First-principles data

Compound; Symmetry; System; Method; Remark; Result
wurtzite ZnO with Li on 16.7% of the cation sites and B on 16.7% of the cation sites; -; stress-free, one quasi-random Zn32Li8B8O48 cell, uniform polarization reversal through the layered hexagonal structure; PBEsol; not checked against measurements; "ferroelectric switching barrier 153.7 meV per formula unit; E_reversed − E_initial (dopants fixed in place) 14.3 meV per formula unit; half of the polarisation reversal 2P_s along the c-axis 90.0 μC cm⁻²"
gaseous AlMe(GeH3); -; name: (germyl)(methyl)aluminium; ωB97M-V//ωB97X-D3(BJ); not checked against measurements; electron affinity (adiabatic) 1.55 eV
h-BN-like AlN constrained to flat layers with 8.33% cation-site In forming continuous columns along [0001]; -; stress-free, Al44In4N48 cell; LDA; not checked against measurements; "lattice constant a 3.307 Å; c-axis lattice constant 4.208 Å"
a single Au adatom on Au(100); -; -; r2SCAN+rVV10; -; "minimum adatom–Au distance at the TS of the lowest-barrier hop 2.61 Å; transition-state height above the clean surface's topmost atom, for the lowest-barrier hop 2.05 Å; q_Bader(TS), lowest-barrier hop -0.10 e; magnitude of the adatom's Hirshfeld spin moment at the transition state of the lowest-barrier hop 0.00 μ_B"
β-Si3N4; P63/m; Bi on Si's site; DD-RSH-CAM; -; "shortest Bi–N separation, defect charge +1 2.00 Å; magnitude of the Bi displacement from its lattice site for defect charge +1 0.11 Å; shortest Bi–N separation, defect charge -1 2.12 Å; magnitude of the Bi displacement from its lattice site for defect charge -1 1.81 Å; shortest Bi–N separation, defect charge -2 2.15 Å; magnitude of the Bi displacement from its lattice site for defect charge -2 1.99 Å"
HfSiO4; No. 141; oxygen–silicon divacancy, charge -3, spin 1/2, about Cs symmetry, nucleus: O with 2 Hf at 1.92 to 1.98 Å, 4.51 Å from the atom with the most spin; r2SCAN on HSE06 geometries; in a test radical the isotropic part was over 25% off the all-electron value; "¹⁷O Fermi contact term -7.63 MHz; axial component of the ¹⁷O hyperfine tensor, (A∥ − A_iso)/2 -2.90 MHz"
amorphous InGaZnO4 (cooled at 270 K/ps); -; "In atom (bonded to 5 O; 3.25 Å from the defect) at interstitial H (charge +1; as a hydroxyl; nearest metals Ga at 2.3 Å, Ga at 2.7 Å, Zn at 2.7 Å, In at 2.8 Å and Zn at 3.0 Å)"; LAK on r2SCAN geometries; "such values missed their lab check, which had only other elements; a learned potential made the glass"; ¹¹⁵In C_Q 184 MHz
the aqueous cleavage of the Si-Sn bond of SiH3-SnH3 (a cluster model of SiGeSn) by HF2⁻; -; 3 further explicit waters, etchant at 1 mol/L, associative path; ωB97M-V/SMD//B3LYP-D4; this method missed its lab check; "gas-phase electronic energy component of the Gibbs free energy of activation at 25 °C -51.1 kJ/mol; continuum solvation correction ΔΔG_solv to the free-energy barrier at 25 °C 59.9 kJ/mol; zero-point energy contribution to the Gibbs free energy of activation at 25 °C 7.7 kJ/mol; ΔH_therm contribution to ΔG‡(25 °C) 1.4 kJ/mol; activation entropy term −TΔS‡ at 25 °C 42.0 kJ/mol"
a-InGaO (In:Ga = 2:1); -; "O atom (bonded to 4 In; 3.10 Å from the defect) at interstitial H (charge -1; as H on metal; nearest metals In at 1.9 Å, In at 1.9 Å, In at 2.8 Å, In at 3.0 Å and In at 3.3 Å)"; r²SCAN; "not checked against measurements; a learned potential made the glass; usually not the lowest form at this charge; includes a lasting rearrangement of the glass; without the cell's charged background, about 0.2 eV higher per unit of positive charge; with the core hole its sign may differ"; "O 1s BE shift (initial state only) vs. mean O BE of the defect-free film 0.18 eV; initial-state O 1s core-level binding energy shift relative to the same atom in the defect-free structure 0.04 eV"
aqueous half-reaction [Au(H2O)4]³⁺ + 2 e⁻ ⇌ [Au(H2O)2]⁺ + 2 H2O; -; -; ωB97M-V/SMD//B3LYP-D4 with 12 explicit outer waters; the method's mean absolute error on like measurements is 0.19 V; standard electrode potential relative to the standard hydrogen electrode (SHE) 1.46 V
single Ru atom adsorbed on W(110) precovered with a (2×1) half monolayer of O in threefold hollows; -; -; r2SCAN+rVV10; "this method missed its lab check on barriers; the adatom is metastable, as it's lower once it enters or rearranges the surface"; lowest-barrier direction's hop activation energy 1.088 eV
the gas-phase protolysis TiBr4 + (CH3)2NNH2 → Ti(CH3N(CH3)NH)Br3 + HBr; -; -; ωB97M-V//ωB97X-D3(BJ); this method missed its lab check on activation energies; Δ‡H at 298 K (singlet PES, referenced to separated reactants) 1.9 kJ/mol
α-quartz SiO2; No. 154; complex of Si-site B and an O vacancy defect, charge +1, C1 symmetry, local vibrational mode: the 4th highest of 4, in a phonon gap; r²SCAN; "its lab check passed, but had no case like this; may lie within the host's longitudinal optical band"; "harmonic vibrational frequency 912 cm^-1; ω_harm (defect B: ¹¹B → ¹⁰B) 918 cm^-1"
Si vacancy near the HfO2/Si(001) interface; -; 8.5 Å into the Si from interface 1, the upper (001) face of Si against HfO2, at a site bonded to 4 Si; HSE06; "one site in one model; the defect moves or rebonds away from this site; not converged with the cell's size; this method missed its lab check; includes rebonding"; "vertical transition level relative to the Si valence band maximum, q = 0 → -1 1.06 eV; structural relaxation energy after vertical charging, q = 0 to q = -1 0.44 eV; vertical transition level relative to the Si valence band maximum, q = -1 → 0 0.31 eV; structural relaxation energy after vertical charging, q = -1 to q = 0 0.32 eV; ΔQ (0/-1) 9.8 amu^½ Å"
gaseous Ti(NH3); -; name: amminetitanium; ωB97M-V without VV10//ωB97X-D3(BJ); -; permanent electric dipole moment 4.38 D
an isolated pair of neutral Mg and Mo atoms; -; lowest electronic state found, spin-unrestricted; scalar-relativistic r2SCAN; -; "expectation value of the S² operator with the atoms 1.8 Å apart 6.27; expectation value of the S² operator with the atoms 2 Å apart 6.37; expectation value of the S² operator with the atoms 2.2 Å apart 12.02; expectation value of the S² operator with the atoms 2.4 Å apart 12.02; expectation value of the S² operator with the atoms 2.6 Å apart 12.03; expectation value of the S² operator with the atoms 2.8 Å apart 12.04"
hydroxylated monoclinic ZrO2(-111), with 4.5 bridging OH per nm²; -; "bis(ethylcyclopentadienyl)ruthenium adsorbed on a full inhibitor layer of bis(dimethylamino)dimethylsilane (bound by SiMe2(NMe2)2 + H* → SiC4H12N* + C2H7N; 2.3 per nm²), less one molecule per cell,, 1.33 nm² cell"; transition-state theory on optB88-vdW//r2SCAN+rVV10; "not checked against measurements; with estimated vibrations"; "Arrhenius activation energy for molecular desorption (250 °C) 1.28 eV; log10 of the molecular desorption rate constant in s⁻¹ at 150 °C 2.9; log10 of the molecular desorption rate constant in s⁻¹ at 250 °C 5.9; log10 of the molecular desorption rate constant in s⁻¹ at 350 °C 7.8"
the gas-phase dissociation TaCl4(SMe) → TaCl3(SMe) + Cl; -; -; PBE0-D3(BJ)//ωB97X-D3(BJ); not checked against measurements; dissociation energy at 0 K 3.62 eV
Al(NH2)2⁺ + Cl + 2e⁻ channel in electron ionization of gaseous AlCl(NH2)2; -; -; PBE0-D3(BJ)//ωB97X-D3(BJ); not checked against measurements; thermochemical threshold at 0 K 11.83 eV
reaction CH3N* → CH2N* + H* on tetragonal WSi2(112); -; -; non-spin-polarized r2SCAN+rVV10//rev-vdW-DF2 in VASP; "the same calculation in rev-vdW-DF2 missed its lab check; these minima needn't be the lowest"; "forward barrier height from the neighboring reactant-side minimum to the saddle point 1.326 eV; reverse activation energy relative to the adjacent product-side local minimum 0.653 eV"
clean (0001) face of Al2O3 in the alpha phase; -; "F atom (bonded to W, and to Al of the surface; F-W 2.22 Å, F-surface Al 1.75 Å) of intact adsorbed WF6, coverage 0.73 per nm²"; r2SCAN ΔSCF on r2SCAN+rVV10 geometries; "not checked against measurements; partly dissociated, with a bond stretched by over 18%; at best metastable, as a reacted form is lower; a bond of the surface opens"; "F 1s core-level shift with respect to W-bound F in gaseous WF6 -2.11 eV; ΔBE_initial(F 1s) vs. F bonded to W in WF6(g) -1.64 eV; final-state contribution to the F 1s core-level shift relative to F bonded to W in gas-phase WF6 -0.47 eV"
gas-phase reaction Ga(NiPr2)3 → Ga(NHiPr)(NiPr2)2 + propene; -; -; ωB97M-V//PBE0-D3(BJ); not checked against measurements; "one-step enthalpic barrier at 298 K 267.8 kJ/mol; activation Gibbs energy ΔG‡ at 298 K and 1 bar for a single step 268 kJ/mol; activation Gibbs energy ΔG‡ at 500 K and 1 bar for a single step 268 kJ/mol; activation Gibbs energy ΔG‡ at 700 K and 1 bar for a single step 269 kJ/mol"
unsupported 8-cation-layer HfO2 (112) slab cleaved from the tetragonal P42/nmc phase; -; indexed on a 3.6 × 3.6 × 5.2 Å cell, with 1 × (O replaced by 2 Cl) on each face per 36 Å² cell; PBEsol on r2SCAN+rVV10 geometries; "not checked against measurements; it may have no barrier to the lower form; only metastable"; "E_surf (mean of both faces, relative to the crystal and free HCl and H2O at 0 K) 0.54 J/m2; energy measured from bulk monoclinic (P21/c) and reservoirs of free HCl and H2O at 0 K 288.7 meV per cation; formation energy of the Cl-substituted slab from the clean slab and HCl with loss of H2O, per O replaced by 2 Cl (negative if favourable) -2.635 eV; absolute difference in E_vac between the top and bottom surfaces 0.00 eV"
an isolated pair of neutral C and Cr atoms; -; lowest electronic state found, spin-unrestricted; scalar-relativistic r2SCAN; -; "expectation value of the S² operator with the atoms 0.1 Å apart 0.00; expectation value of the S² operator with the atoms 0.125 Å apart 0.00; expectation value of the S² operator with the atoms 0.15 Å apart 0.00; expectation value of the S² operator with the atoms 0.2 Å apart 0.00; expectation value of the S² operator with the atoms 0.25 Å apart 0.00; expectation value of the S² operator with the atoms 0.3 Å apart 0.00"